Computed values

- Cu$_{2}$AlTeSe$_{2}$ in #36: PBEsol DOS within ~0.4 eV of E$_{F}$ 0.504 states/eV per atom
- CsCl-type cobalt monosilicide in #221, Zn replacing Si (Zn$_\text{Si}$), 1 out of 16: optB88-vdW DOS within ~0.4 eV of E$_{F}$ 0.644 states/eV per atom, spin polarization near the Fermi level -35.21 %, net μ$_{spin}$ per cell 8.712 Bohr magnetons, maximum local spin moment 0.569 Bohr magnetons
- Hf$_{3}$TiC$_{2}$N$_{2}$ in #123: HSE06 DOS within ~0.4 eV of E$_{F}$ 0.223 states/eV per atom
- LaFeSi3 in I4mm, neutral Fe vacancy, 25-atom cell: v2-sregTM DOS within ~0.4 eV of E$_{F}$ 0.433 states/eV per atom
- C15 TaV2 in Fd-3m: TM DOS within ~0.4 eV of E$_{F}$ 1.418 states/eV per atom
- CaCu$_{2}$O$_{3}$ in #59, Zn replacing Ca (Zn$_\text{Ca}$), 1 out of 8: PBEsol DOS within ~0.4 eV of E$_{F}$ 0.282 states/eV per atom
- Ca$_{2}$Au$_{3}$Ga$_{4}$Al in #21: MS-B86bl DOS within ~0.4 eV of E$_{F}$ 0.395 states/eV per atom
- Pd7SnP2Te2 in I4/mmm, S substituting for P, 25% S: LDA DOS within ~0.4 eV of E$_{F}$ 0.439 states/eV per atom
- Ta$_{3}$Nb$_{2}$TiC$_{6}$ in #1, neutral Ti on the Nb site (Ti$_\text{Nb}$) (site 1 of 2), 24-atom supercell: HSE06 DOS within ~0.4 eV of E$_{F}$ 0.272 states/eV per atom
- VPt$_{2}$Se$_{4}$Te$_{2}$ in #12: r²SCAN+D3(BJ) DOS within ~0.4 eV of E$_{F}$ 0.379 states/eV per atom, spin polarization near the Fermi level 35.62 %, maximum local spin moment 1.774 Bohr magnetons
- YPtAuIn in #216: SCAN+rVV10 DOS within ~0.4 eV of E$_{F}$ 0.428 states/eV per atom
- ZrMoN$_{2}$ in #62, B replacing N (B$_\text{N}$) (next to 3 Mo and 3 Zr), 1 out of 16: PBEsol DOS within ~0.4 eV of E$_{F}$ 0.276 states/eV per atom